DFT results

compound	symmetry	system	theory	remark	result
zinc blende mercury selenide	F4̄3m, cubic	Co_Hg, 1 in 27	r2SCAN	doubtful: the moment doesn't fit the electron count, so bands are partly filled on this k-mesh	net spin magnetization integrated over the cell 2.75 μ_B; largest on-site spin moment 2.407 μ_B
CsCu₃O₂ (cesium copper oxide)	P3̄m1, trigonal	Ni_Cu, 1 in 18	r2SCAN+rVV10	-	net spin magnetization integrated over the cell 1 μ_B; largest on-site spin moment 0.832 μ_B
TlCoBiCl₆ (thallium cobalt bismuth chloride)	P312, trigonal	S_Cl, 1 in 18	r2SCAN	-	net spin magnetization integrated over the cell 10 μ_B; largest on-site spin moment 2.696 μ_B
CoSb₂O₃Br₂	-	Cl_O (site 2 of 2) in a sheet, 1 in 12	r2SCAN+rVV10	not the ground state	net spin magnetization integrated over the cell 11 μ_B; largest on-site spin moment 2.528 μ_B
Sr₃Ti₂SnO₉ (strontium titanium tin oxide)	P3̄m1, trigonal	Ti_Sr⁰ (site 1 of 2), 30-atom cell	r2SCAN	doubtful: the cell isn't fully relaxed	net spin magnetization integrated over the cell 2 μ_B; largest on-site spin moment 1.528 μ_B
gadolinium aluminate perovskite	Pnma, orthorhombic	Dy_Gd, 25% Dy	r2SCAN	-	net spin magnetization integrated over the cell 26 μ_B; largest on-site spin moment 6.863 μ_B
Pb₃Zr₂TiO₉ (lead zirconium titanium oxide)	P3m1, trigonal	V_Pb⁰ (site 1 of 3), 30-atom cell	r2SCAN	-	net spin magnetization integrated over the cell 1.915 μ_B; largest on-site spin moment 0.230 μ_B
Tl₂PtCl₅Br	I4mm, tetragonal	V_Br⁰, 36-atom cell	GAM	-	net spin magnetization integrated over the cell 0.999 μ_B; largest on-site spin moment 0.503 μ_B
CaPb₂Br₆ (calcium lead bromide)	-	Pb_Br⁰ (next to 3 Pb) in a sheet, 27-atom cell	PBEsol	-	net spin magnetization integrated over the cell 1 μ_B; largest on-site spin moment 0.307 μ_B
KNaPH	P3m1, trigonal	Ba_K, 1 in 18	HSE06	doubtful	net spin magnetization integrated over the cell 1 μ_B
orthorhombic magnesium silicon nitride	-	Hf_Mg, 1 in 8	r2SCAN+rVV10	-	net spin magnetization integrated over the cell 2 μ_B; largest on-site spin moment 0.609 μ_B
K₄Cu₂SbBi	Amm2, orthorhombic	Se_Sb, 1 in 4	PBEsol+D3(BJ)	doubtful	net spin magnetization integrated over the cell 0.234 μ_B; largest on-site spin moment 0.016 μ_B
α-tungsten trioxide	P4/ncc, tetragonal	Al_W, 1 in 8	PBEsol	doubtful: the cell isn't fully relaxed	net spin magnetization integrated over the cell 3 μ_B; largest on-site spin moment 0.804 μ_B
Al2Ge2O7	P21/m	In substituting for Ge (site 1 of 2), 1 in 8	mTASK	-	net spin magnetization integrated over the cell 1 μ_B; largest on-site spin moment 0.445 μ_B
Ca₃V₂O₈ (calcium orthovanadate)	C2/m, monoclinic	Ti_V, 1 in 8	PBEsol	-	net spin magnetization integrated over the cell 0.999 μ_B; largest on-site spin moment 0.299 μ_B
SrLaCoH₆ (strontium lanthanum cobalt hydride)	F4̄3m, cubic	V_Co⁰, 36-atom cell	PBEsol	doubtful	net spin magnetization integrated over the cell 0.001 μ_B